Computed values

At the r2SCAN level, a Ti_{Hf}-Sc_{Hf} pair in o-HfO2 (Pca2_1, #29) (remark: the host may rearrange around Sc_Hf–Ti_Hf(+2); the host may rearrange around Sc_Hf(+1)) shows a binding energy (positive if they attract) (Sc_Hf(+1) + Ti_Hf(+1) → Sc_Hf–Ti_Hf(+2)) of 0.01 eV. At the PBE0 level, an Y_{Zr}-Hf_{Zr} pair in baddeleyite (ZrO2) shows a binding energy (positive if they attract) (Hf_Zr(0) + Y_Zr(0) → Hf_Zr–Y_Zr(0)) of 0.01 eV and a binding energy (positive if they attract) (Hf_Zr(0) + Y_Zr(-1) → Hf_Zr–Y_Zr(-1)) of 0.01 eV. At the r2SCAN level, a Mg_{Si}-Ga_{Si} pair in alpha-quartz SiO2 (P3_221, #154) shows a binding energy (positive if they attract) (Ga_Si(-1) + Mg_Si(-1) → Ga_Si–Mg_Si(-2)) of -0.50 eV. At the r2SCAN level, Al on Zr's site next to Al on Zr's site in HfZrO4 (Pc) (an ordered alloy) shows a binding energy (positive if they attract) (Al_Zr(-1) + Al_Zr(-1) → Al_Zr–Al_Zr(-2)) of 0.17 eV. According to HSE06, a C_{O}-C_{O} pair in monoclinic Ga2O3 (remark: C_O–C_O(+4) may not be converged; the host may rearrange around C_O–C_O(+4)) has a binding energy (positive if they attract) (C_O(0) + C_O(+4) → C_O–C_O(+4)) of 2.07 eV.